Calculated properties

formula; system; method; remark; result
alpha-quartz SiO2; C-on-O substitution (C_O), charge -1, spin 1/2, about C1 symmetry, nucleus: Si with 3 O at 1.65 to 1.66 Å and 1 C at 1.74 Å, 1.74 Å from the atom with the most spin; DD-PBE0 on HSE06 geometries; -; ∫(ρ↑ − ρ↓) dV over the atom's Voronoi cell 0.041 electrons
zincblende GaAs; Cd-on-Ga substitution (Cd_Ga), defects of charge -1, ignoring scattering from mobile carriers; HSE06 (partly with r²SCAN force constants) + T-matrix and Boltzmann transport; "the same calculation in r2SCAN missed its lab check on dopants that give free carriers; the defect's scattering is probably a little low"; "critical defect concentration for a 10% drop in κL at 300 K 9.2e+18 per cm³; critical defect concentration for a 50% drop in κL at 300 K 2.4e+20 per cm³"